- Zn4S3Te (space group Cm): GGA-PBE shortest S nearest-neighbour distance 2.355 Å, maximum distance from S to its first-shell neighbors 2.441 Å